Computed values

Within HISS, (V_O + N) near the interface of monolayer MoS2 with an overlying amorphous Al2O3 film (depth in a-Al2O3 = 1.5 Å, relative to interface 1) (remark: one site in one model; includes a wider rearrangement of the stack; a lower structure may be missing; not checked against measurements) is found to have a ΔE of passivation with a N2 molecular reference at E_F = E_midgap(1L MoS2), negative = exothermic of 2.96 eV and a passivation reaction energy (negative if exothermic) from NH3, releasing 3/2 H2 (Fermi level at mid-gap of monolayer MoS2) of 4.18 eV.
Within HISS, an O vacancy with added N near the interface of Al2O3 on As-terminated In0.5Ga0.5As(001) (1.0 Å into the amorphous Al2O3 from interface 1, the upper As-terminated (001) face of In0.5Ga0.5As against Al2O3) (remark: one site in one model; includes a wider rearrangement of the stack; not checked against measurements) is found to have an energy change upon passivation, with atoms supplied by or released as N2 molecules and the Fermi energy at the center of the In0.5Ga0.5As bandgap (negative when exothermic) of -1.36 eV and a passivation reaction energy (negative if exothermic) from NH3, releasing 3/2 H2, Fermi level at mid-gap of In0.5Ga0.5As of -0.13 eV.
Within DFT-HSE06, an O vacancy with added N near the interface of SiO2 on the (001) surface of Si (model 3) (depth in a-SiO2 = 1.8 Å, relative to interface 1) (remark: one site in one model; includes a wider rearrangement of the stack; the defect moves or rebonds away from this site; its depth differs with its charge; not checked against measurements) is found to have a reaction energy ΔE for passivation with a reservoir of N2 molecules (Fermi level in the middle of the silicon band gap, negative when exothermic) of -1.63 eV and a reaction energy ΔE of defect + NH3 → passivated defect + 3/2 H2 (Fermi level at Si midgap, negative when exothermic) of -0.52 eV.
Within HISS, missing O atom with N added, near the boundary of amorphous HfO2 on amorphous In2O3 (depth in a-In2O3 = 1.3 Å, relative to interface 1) (remark: one site in one model; a nearby site is lower; a lower state of another sort isn't counted; a lower structure may be missing; the passivant doesn't stay bonded at the defect; includes a wider rearrangement of the stack; an unsure charge correction; not checked against measurements) is found to have an energy change on passivation, atoms exchanged with N2 molecules, Fermi level at midgap of amorphous In2O3 (negative if exothermic) of -1.09 eV and a reaction energy for passivating the defect with NH3 and liberating 3/2 H2, Fermi level at the middle of the amorphous In2O3 band gap (exothermic negative) of 0.14 eV.
Within HISS, missing O atom with N added, near the boundary of amorphous Al2O3 on amorphous InGaZnO4 (depth in a-Al2O3 = 5.1 Å, relative to interface 2) (remark: one site in one model; includes a wider rearrangement of the stack; a lower structure may be missing; the defect moves or rebonds away from this site; a nearby site is lower; a lower state of another sort isn't counted; an unsure charge correction; not checked against measurements) is found to have an energy change on passivation, atoms exchanged with N2 molecules, Fermi level at midgap of amorphous InGaZnO4 (negative if exothermic) of 1.03 eV and a reaction energy for passivating the defect with NH3 and liberating 3/2 H2, Fermi level at the middle of the amorphous InGaZnO4 band gap (exothermic negative) of 2.26 eV.